| Formula | Space group | System | Theory | Remark | Result |
|---|---|---|---|---|---|
| AlBiSc₂O₆ | P6̄m2 | - | SevenNet-l3i5+D3(BJ) (machine-learned potential) | without LO-TO splitting | highest optical phonon frequency at Γ 839 cm^-1 |
| AlGa₂PAs₂ | I4̄m2 | biaxially strained by -1.2% in the (100) plane | PBEsol | - | hole effective mass mh* harmonically averaged over directions 0.193 m_0; total energy per atom referenced to zero strain 3.363 meV atom⁻¹; mean in-plane stress σ∥ (positive = tensile) -1.980 GPa |
| RbAuTe2 | P63/mmc | on the lattice of RbYTe2 | MACE-MPA-0 (machine-learned potential) | without LO-TO splitting | highest optical phonon frequency at Γ 116 cm^-1 |
| Fe₄NiMgO₈ | R3m | - | PBE | - | cell length a 5.977 Å; lattice constant c 14.54 Å; volumetric mass density 4.812 g cm⁻³; average nearest-neighbour interatomic distance 1.954 Å; shortest center-to-vertex distance in the Ni coordination polyhedron 2.042 Å; maximum distance from Ni to its first-shell neighbors 2.095 Å |
| CoMo | R3̄m | using the MoRu cell parameters | r²SCAN | - | density of electronic states g(E) within roughly 0.2 eV on either side of the Fermi level 0.887 states/eV per atom; average vF 4.607 10⁵ m/s; spin polarisation in the vicinity of the Fermi level -4.25 %; highest spin moment of any atom 1.837 μB |
| IrSrBa₂O₆ | Fm3̄m | uniaxial ε_[001] = -3%, ε⊥ = 0 | PET-OMat-S (machine-learned potential) | not the ground state | total energy per atom referenced to zero strain 10.89 meV atom⁻¹; axial stress under uniaxial loading (tensile positive) -7.567 GPa |
| ordered Sn₀.₅Ge₀.₅Si₂N₄ | Pm | under biaxial strain of +3% in the (001) plane, other dimensions fixed | PBE | - | hole effective mass mh* harmonically averaged over directions 1.218 m_0; mean in-plane stress σ∥ (positive = tensile) 11.86 GPa |
| Ti₂ZrBa₃O₉ | Pmm2 | +2% axial strain in the [001] direction | r²SCAN | - | calculated Eg^dir 3.064 eV |
| TiGe₂O₆ | C2 | - | SevenNet-l3i5 (machine-learned potential) | - | lowest q = 0 optical phonon frequency ν_opt (minus sign if imaginary) 69.97 cm^-1 |
| Ti8C5 | R-3m | -0.75% uniaxial strain along [0001] | PET-OMAD-S (machine-learned potential) | - | cell volume per atom 12.0 Å3/atom |
| TiSeTe | - | two-dimensional crystal | PBE | - | average two-dimensional elastic modulus E2D 51.33 N/m |
| PbTl | R3̄m | - | PBEsol | - | C13 28.74 GPa; C33 56.61 GPa; C44 5.92 GPa; νH 0.409; isotropic aggregate VP 2.042 km s⁻¹; polycrystalline shear wave velocity 0.802 km s⁻¹ |
| CoSbH3 | Cmcm | - | rev-vdW-DF2 | - | volumetric mass density 5.671 g cm⁻³; average nearest-neighbour interatomic distance 1.476 Å; cell length a 3.246 Å; lattice constant c 4.870 Å; mean Sb-site bond distance (CN = 3) 2.410 Å |
| Ti₂PbCaO₆ | P4mm | - | MACE-MPA-0 (machine-learned potential) | - | cell volume per atom 13.7 Å3/atom |
| ordered FeSe₀.₅Te₀.₅ | Pmmn | -1.6% axial strain in the [001] direction | PBEsol | - | cell volume per atom 15.8 Å3/atom |
| CuPt-ordered In₀.₅Ga₀.₅Sb | - | - | PBEsol | - | cell volume per atom 31.6 Å3/atom |